Computed values

According to HSE06 + SOC, a GaAs/In0.25Ga0.75As0.3125P0.6875 heterostructure, strained to GaAs (001) has a CBO (In0.25Ga0.75As0.3125P0.6875 − GaAs) of 0.152 eV, a VBO (GaAs − In0.25Ga0.75As0.3125P0.6875) of 0.252 eV, a calculated band gap of GaAs of 1.30 eV and a calculated band gap of In0.25Ga0.75As0.3125P0.6875 of 1.71 eV.
At the r²SCAN+rVV10 level, orthorhombic CsS(011)/cubic SrTiO3(110) shows a work of separation per unit area of 0.434 J/m2, a shortest interatomic distance across the interface of 2.78 angstrom and an interfacial dipole energy of -1.93 eV.